First-principles data

* Mn1 Ru1 V1 (space group I4mm, No. 107), Ru-99 Mossbauer data: r²SCAN Ru IS vs. Ru metal 0.00 mm/s, Mössbauer quadrupole coupling of ruthenium -0.15 mm/s, V_zz(Ru) -1.96 ×10²¹ V/m², (V_xx − V_yy)/V_zz at the Ru site 0.00
* Ag3 Br6 Cl2 Ru1 (space group C2/m, No. 12), Ru-99 Mossbauer data: r²SCAN+rVV10 Ru IS vs. Ru metal -0.50 mm/s, Mössbauer quadrupole coupling of ruthenium -0.70 mm/s, V_zz(Ru) -9.03 ×10²¹ V/m², (V_xx − V_yy)/V_zz at the Ru site 0.36
* Cu1 Ge2 Ru1 Y1 (space group I-4m2, No. 119), Ru-99 Mossbauer data: r²SCAN Ru IS vs. Ru metal -0.46 mm/s, Mössbauer quadrupole coupling of ruthenium -0.40 mm/s, V_zz(Ru) -5.11 ×10²¹ V/m², (V_xx − V_yy)/V_zz at the Ru site 0.02
* RuSi (ruthenium monosilicide) (space group Pnma, No. 62), Ru-99 Mossbauer data: r²SCAN Ru IS vs. Ru metal -0.33 mm/s, Mössbauer quadrupole coupling of ruthenium 0.46 mm/s, V_zz(Ru) 5.91 ×10²¹ V/m², (V_xx − V_yy)/V_zz at the Ru site 0.62
* Rh1 Ru3 Y2 (space group R-3m, No. 166), Ru-99 Mossbauer data: r²SCAN Ru IS vs. Ru metal 0.17 mm/s, Mössbauer quadrupole coupling of ruthenium 0.27 mm/s, V_zz(Ru) 3.49 ×10²¹ V/m², (V_xx − V_yy)/V_zz at the Ru site 0.59
* V6RuIr (space group Amm2), 99Ru Mössbauer spectrum: r²SCAN Ru IS vs. Ru metal 0.20 mm/s, Mössbauer quadrupole coupling of ruthenium -0.33 mm/s, V_zz(Ru) -4.26 ×10²¹ V/m², (V_xx − V_yy)/V_zz at the Ru site 0.12
* Ir1 Ru2 Sc3 (space group P4/mmm, No. 123), Ru-99 Mossbauer data: r²SCAN Ru IS vs. Ru metal -0.12 mm/s, Mössbauer quadrupole coupling of ruthenium 0.04 mm/s, V_zz(Ru) 0.46 ×10²¹ V/m², (V_xx − V_yy)/V_zz at the Ru site 0.00
* Hf1 Mn1 Ru1 Ti1 (space group F-43m, No. 216), Ru-99 Mossbauer data: r²SCAN Ru IS vs. Ru metal 0.09 mm/s, Mössbauer quadrupole coupling of ruthenium 0.00 mm/s
* Cu2 Ge4 La3 Ru2 (space group Immm, No. 71), Ru-99 Mossbauer data: r²SCAN Ru IS vs. Ru metal -0.40 mm/s, Mössbauer quadrupole coupling of ruthenium 0.56 mm/s, V_zz(Ru) 7.28 ×10²¹ V/m², (V_xx − V_yy)/V_zz at the Ru site 0.07
* Cr1 Ru2 Sn1 (space group Fm-3m, No. 225), Ru-99 Mossbauer data: r²SCAN Ru IS vs. Ru metal -0.50 mm/s, Mössbauer quadrupole coupling of ruthenium -0.03 mm/s, V_zz(Ru) -0.35 ×10²¹ V/m², (V_xx − V_yy)/V_zz at the Ru site 0.49
* P1 Ru1 Sr1 Zn1 (space group P4/nmm, No. 129), Ru-99 Mossbauer data: r²SCAN Ru IS vs. Ru metal -0.37 mm/s, Mössbauer quadrupole coupling of ruthenium 0.50 mm/s, V_zz(Ru) 6.48 ×10²¹ V/m², (V_xx − V_yy)/V_zz at the Ru site 0.00
* Mo1 Nb4 Ru1 (space group P4/mmm, No. 123), Ru-99 Mossbauer data: r²SCAN Ru IS vs. Ru metal 0.00 mm/s, Mössbauer quadrupole coupling of ruthenium -0.41 mm/s, V_zz(Ru) -5.29 ×10²¹ V/m², (V_xx − V_yy)/V_zz at the Ru site 0.00
* Ba6ZnRu2O12 (space group C2/m), 99Ru Mössbauer spectrum: r²SCAN Ru IS vs. Ru metal 0.01 mm/s, Mössbauer quadrupole coupling of ruthenium -0.25 mm/s, V_zz(Ru) -3.28 ×10²¹ V/m², (V_xx − V_yy)/V_zz at the Ru site 0.26
* Bi2 La5 Ru1 (space group Pnma, No. 62), Ru-99 Mossbauer data: r²SCAN+rVV10 Ru IS vs. Ru metal 0.30 mm/s, Mössbauer quadrupole coupling of ruthenium -0.63 mm/s, V_zz(Ru) -8.16 ×10²¹ V/m², (V_xx − V_yy)/V_zz at the Ru site 0.20
* ScTaRu2 (space group P4/mmm), 99Ru Mössbauer spectrum: r²SCAN Ru IS vs. Ru metal -0.06 mm/s, Mössbauer quadrupole coupling of ruthenium 0.12 mm/s, V_zz(Ru) 1.57 ×10²¹ V/m², (V_xx − V_yy)/V_zz at the Ru site 0.35
* Al10 Ru2 Sr1 (space group Cmcm, No. 63), Ru-99 Mossbauer data: r²SCAN Ru IS vs. Ru metal -0.35 mm/s, Mössbauer quadrupole coupling of ruthenium 0.28 mm/s, V_zz(Ru) 3.57 ×10²¹ V/m², (V_xx − V_yy)/V_zz at the Ru site 0.67
* Mn3 Ru1 (space group Cmcm, No. 63), Ru-99 Mossbauer data: r²SCAN Ru IS vs. Ru metal -0.12 mm/s, Mössbauer quadrupole coupling of ruthenium -0.02 mm/s, V_zz(Ru) -0.30 ×10²¹ V/m², (V_xx − V_yy)/V_zz at the Ru site 0.41
* RuPt2Sn4 (space group R-3m), 99Ru Mössbauer spectrum: r²SCAN Ru IS vs. Ru metal -0.53 mm/s, Mössbauer quadrupole coupling of ruthenium -0.62 mm/s, V_zz(Ru) -8.02 ×10²¹ V/m², (V_xx − V_yy)/V_zz at the Ru site 0.00
* Au1 Ru1 Sc1 Zn1 (space group Pmmm, No. 47), Ru-99 Mossbauer data: r²SCAN Ru IS vs. Ru metal -0.51 mm/s, Mössbauer quadrupole coupling of ruthenium -0.60 mm/s, V_zz(Ru) -7.74 ×10²¹ V/m², (V_xx − V_yy)/V_zz at the Ru site 0.06
* Fe1 Ge2 Mg2 Ru1 (space group Ibam, No. 72), Ru-99 Mossbauer data: r²SCAN Ru IS vs. Ru metal -0.43 mm/s, Mössbauer quadrupole coupling of ruthenium 0.42 mm/s, V_zz(Ru) 5.36 ×10²¹ V/m², (V_xx − V_yy)/V_zz at the Ru site 0.90
* Ba3YbRu2O9 (space group P63/mmc), 99Ru Mössbauer spectrum: r²SCAN Ru IS vs. Ru metal -0.07 mm/s, (V_xx − V_yy)/V_zz at the Ru site 0.00
* C13H16Ru (space group P-1, No. 2), Ru-99 Mossbauer data: r²SCAN+rVV10 Ru IS vs. Ru metal -0.55 mm/s, Mössbauer quadrupole coupling of ruthenium -0.47 mm/s, V_zz(Ru) -6.06 ×10²¹ V/m², (V_xx − V_yy)/V_zz at the Ru site 0.47
* Cs2 F6 Rb1 Ru1 (space group Fm-3m, No. 225), Ru-99 Mossbauer data: r²SCAN Ru IS vs. Ru metal -0.75 mm/s, Mössbauer quadrupole coupling of ruthenium -1.87 mm/s, V_zz(Ru) -24.1 ×10²¹ V/m², (V_xx − V_yy)/V_zz at the Ru site 0.00
* Cl6 Li1 Ru1 (space group C2/m, No. 12), Ru-99 Mossbauer data: r²SCAN+rVV10 Ru IS vs. Ru metal -0.17 mm/s, Mössbauer quadrupole coupling of ruthenium -0.21 mm/s, V_zz(Ru) -2.68 ×10²¹ V/m², (V_xx − V_yy)/V_zz at the Ru site 0.41
* V14MoRu (space group P4/mmm), 99Ru Mössbauer spectrum: r²SCAN Ru IS vs. Ru metal 0.26 mm/s, Mössbauer quadrupole coupling of ruthenium -0.05 mm/s, V_zz(Ru) -0.63 ×10²¹ V/m², (V_xx − V_yy)/V_zz at the Ru site 0.00
* Ni5RuPt6 (space group Immm), 99Ru Mössbauer spectrum: r²SCAN Ru IS vs. Ru metal -0.29 mm/s, Mössbauer quadrupole coupling of ruthenium -0.05 mm/s, V_zz(Ru) -0.67 ×10²¹ V/m², (V_xx − V_yy)/V_zz at the Ru site 0.55
* Nb1 Ru2 Ta3 (space group Cmmm, No. 65), Ru-99 Mossbauer data: r²SCAN Ru IS vs. Ru metal -0.01 mm/s, Mössbauer quadrupole coupling of ruthenium 0.46 mm/s, V_zz(Ru) 5.99 ×10²¹ V/m², (V_xx − V_yy)/V_zz at the Ru site 0.05
* In4 Mg1 Ru1 (space group I4/mcm, No. 140), Ru-99 Mossbauer data: r²SCAN Ru IS vs. Ru metal -0.58 mm/s, Mössbauer quadrupole coupling of ruthenium 0.34 mm/s, V_zz(Ru) 4.33 ×10²¹ V/m², (V_xx − V_yy)/V_zz at the Ru site 0.00
* Ce1 Ru1 Si2 (space group P2_1/m, No. 11), Ru-99 Mossbauer data: r²SCAN Ru IS vs. Ru metal -0.24 mm/s, Mössbauer quadrupole coupling of ruthenium -0.31 mm/s, V_zz(Ru) -4.01 ×10²¹ V/m², (V_xx − V_yy)/V_zz at the Ru site 0.23
* Au2 Ru1 Sc3 (space group P4/mmm, No. 123), Ru-99 Mossbauer data: r²SCAN Ru IS vs. Ru metal -0.09 mm/s, Mössbauer quadrupole coupling of ruthenium 0.44 mm/s, V_zz(Ru) 5.68 ×10²¹ V/m², (V_xx − V_yy)/V_zz at the Ru site 0.00
* Al12 Mn1 Ru1 (space group Amm2, No. 38), Ru-99 Mossbauer data: r²SCAN Ru IS vs. Ru metal -0.26 mm/s, Mössbauer quadrupole coupling of ruthenium 0.17 mm/s, V_zz(Ru) 2.14 ×10²¹ V/m², (V_xx − V_yy)/V_zz at the Ru site 0.06
* Ga6 Ru1 (space group Cmcm, No. 63), Ru-99 Mossbauer data: r²SCAN Ru IS vs. Ru metal -0.54 mm/s, Mössbauer quadrupole coupling of ruthenium -0.16 mm/s, V_zz(Ru) -2.09 ×10²¹ V/m², (V_xx − V_yy)/V_zz at the Ru site 0.39